Q: What does DFT-PBE give for rhombohedral CsBiF₆ [R3̄, No. 148] (remark: without LO-TO splitting)?
A: The top zone-centre optical mode is 511 cm-1.